Simulation summary

r2SCAN meta-GGA gives rhombohedral Y4MgZn2Ga (space group R-3m, #166) a resistivity times mean free path along worst axis of 21.3 ×10⁻¹⁶ Ω m².